First-principles data

O interstitial near the amorphous Al2O3/amorphous In3GaZn2O8 interface, d = 3.4 Å from interface 2 (a-In3GaZn2O8 side), In_1O_1Zn_1 neighbour shell at q = 0, In_1Zn_2 at q = -2 | TASK (remark: one site in one model; a metastable level in HSE06; the glass itself may hold the carrier; the defect moves or rebonds away from this site; not converged with the cell's size; its depth differs with its charge; the same calculation in HSE06 missed its lab check) | transition level above valence band of amorphous In3GaZn2O8 (-1/-2): 0.00 eV